Calculated properties

PaCo2Si2 (I4/mmm) | DFT (r2SCAN) | root-mean-square Fermi velocity: 3.43 10⁵ m/s | plasma frequency along a: 2.89 eV | plasma frequency along b: 2.89 eV | plasma frequency along c: 3.76 eV
CsCl-type CoBe | DFT (r2SCAN) | root-mean-square Fermi velocity: 4.53 10⁵ m/s | plasma frequency along a: 7.27 eV | plasma frequency along b: 7.27 eV | plasma frequency along c: 7.27 eV
TiRu4AlSi2 (P4/mmm) | DFT (r2SCAN) | root-mean-square Fermi velocity: 5.72 10⁵ m/s | plasma frequency along a: 4.45 eV | plasma frequency along b: 4.45 eV | plasma frequency along c: 3.30 eV
TaCoAl (Imma) | DFT (r2SCAN) | root-mean-square Fermi velocity: 3.27 10⁵ m/s | plasma frequency along a: 3.48 eV | plasma frequency along b: 3.29 eV | plasma frequency along c: 3.38 eV
ZrNi4Cu (F-43m) | DFT (r2SCAN) | root-mean-square Fermi velocity: 3.44 10⁵ m/s | plasma frequency along a: 3.81 eV | plasma frequency along b: 3.81 eV | plasma frequency along c: 3.81 eV
LuPtAl (Pnma) | DFT (r2SCAN) | root-mean-square Fermi velocity: 5.33 10⁵ m/s | plasma frequency along a: 4.26 eV | plasma frequency along b: 4.21 eV | plasma frequency along c: 3.17 eV
ReRh (Pnma) | DFT (r2SCAN) | root-mean-square Fermi velocity: 4.95 10⁵ m/s | plasma frequency along a: 5.52 eV | plasma frequency along b: 5.23 eV | plasma frequency along c: 4.80 eV
MnNi2 (I4_1/amd) | DFT (r2SCAN) | root-mean-square Fermi velocity: 4.81 10⁵ m/s | plasma frequency along a: 5.30 eV | plasma frequency along b: 5.30 eV | plasma frequency along c: 4.82 eV
Zr2Ni3Si (P6_3/mmc) | DFT (r2SCAN) | root-mean-square Fermi velocity: 2.13 10⁵ m/s | plasma frequency along a: 2.69 eV | plasma frequency along b: 2.69 eV | plasma frequency along c: 2.45 eV
AuCu3-type UAl3 | DFT (r2SCAN) | root-mean-square Fermi velocity: 5.92 10⁵ m/s | plasma frequency along a: 4.83 eV | plasma frequency along b: 4.83 eV | plasma frequency along c: 4.83 eV
Ti3TaAl8 (Imm2) | DFT (r2SCAN) | root-mean-square Fermi velocity: 4.15 10⁵ m/s | plasma frequency along a: 3.74 eV | plasma frequency along b: 3.44 eV | plasma frequency along c: 2.90 eV
ThAl2 (P6/mmm) | DFT (r2SCAN) | root-mean-square Fermi velocity: 5.21 10⁵ m/s | plasma frequency along a: 2.28 eV | plasma frequency along b: 2.28 eV | plasma frequency along c: 1.94 eV
ScNi5 (F-43m) | DFT (r2SCAN) | root-mean-square Fermi velocity: 2.16 10⁵ m/s | plasma frequency along a: 3.24 eV | plasma frequency along b: 3.24 eV | plasma frequency along c: 3.24 eV
Mn5Co6Si (Immm) | DFT (r2SCAN) | root-mean-square Fermi velocity: 2.36 10⁵ m/s | plasma frequency along a: 2.65 eV | plasma frequency along b: 2.59 eV | plasma frequency along c: 2.47 eV
ScFeOs2Al2 (P-3m1) | DFT (r2SCAN) | root-mean-square Fermi velocity: 4.86 10⁵ m/s | plasma frequency along a: 3.75 eV | plasma frequency along b: 3.75 eV | plasma frequency along c: 2.68 eV
Co3Al2Si (P-3m1) | DFT (r2SCAN) | root-mean-square Fermi velocity: 6.29 10⁵ m/s | plasma frequency along a: 5.48 eV | plasma frequency along b: 5.48 eV | plasma frequency along c: 5.36 eV